When Pb3SnS2Se2 [Cmmm] (at 4 GPa) is calculated with PBEsol (remark: without LO-TO splitting), the highest zone-center phonon frequency is 234 cm⁻¹.
When MgGeAs2 [I-42d, no. 122] (at a pressure of 4.5 GPa) is calculated with Hartree-Fock, the theoretical smallest direct gap is 6.973 eV.
When CsRbLi2Te2 [P4mm] is calculated with PBEsol, the static dielectric constant is 8.7.
We ran PET-OMAD-S (machine-learned potential) on Pb4CdSTe4 [R-3m] (+0.8% biaxial strain in the (0001) plane) and found that its energy relative to the unstrained cell is 0.446 meV/atom and its mean in-plane stress, positive in tension is 0.333 GPa.
We ran HSE06 on CoYC2 [Amm2, no. 38] and found that its density of states within about 0.2 eV of the Fermi level is 0.191 states/eV per atom and its mean Fermi velocity is 2.468 10⁵ m/s.
When CdNaI3 [C2/m, no. 12] is calculated with HSE06+D3(BJ) (remark: without LO-TO splitting), the highest zone-center phonon frequency is 176 cm⁻¹.
When Al3Fe2Mn [Cmmm, no. 65] is calculated with HSE06, the net magnetic moment is 1.45 μB per atom.
We ran r²SCAN+D3(BJ) on MgZn4STe4 [I-4] (remark: without LO-TO splitting) and found that its highest zone-center phonon frequency is 287 cm⁻¹.
When ScYTe [P4/nmm, no. 129] is calculated with PBEsol, the shear modulus (Hill average) is 37.41 GPa, the Young's modulus (Hill average) is 96.28 GPa, the elastic constant C11 is 103.7 GPa, the elastic constant C12 is 68.31 GPa, the elastic constant C13 is 51.55 GPa and the elastic constant C33 is 127.0 GPa.
We ran HSE06 on Cu3AsSe4 [P-43m, no. 215] (at a pressure of 0.5 GPa) and found that its lowest optical phonon at the zone centre (negative if imaginary) is 55.42 cm⁻¹.
When C2H2O4 [P21/c] (at 4 GPa) is calculated with HSE06+D3(BJ), the theoretical band gap is 4.95 eV.
We ran r²SCAN on Ru2N [P63/mmc, no. 194] and found that its density of states within about 0.2 eV of the Fermi level is 0.913 states/eV per atom.
We ran PET-OMAD-S (machine-learned potential) on AgNaS [P4/nmm, no. 129] and found that its shear modulus (Hill average) is 21.65 GPa, its Young's modulus (Hill average) is 56.10 GPa, its elastic constant C11 is 79.96 GPa, its elastic constant C12 is 23.73 GPa, its elastic constant C13 is 31.98 GPa and its elastic constant C33 is 76.99 GPa.
When SnZrS2Se2 [Pm, no. 6] (at a pressure of 6 GPa) is calculated with r²SCAN+D3(BJ), the lowest optical phonon at the zone centre (negative if imaginary) is 60.48 cm⁻¹.
When MgCaBaTe3 [Cmcm, no. 63] (-1.5% (100) biaxial strain) is calculated with HSEsol, the theoretical band gap is 2.09 eV.
We ran SCAN+rVV10 on Zn4MgS3Te2 [Cm, no. 8] (remark: doubtful: it includes the strain energy of another functional's geometry) and found that its formation energy is -0.85 eV per atom.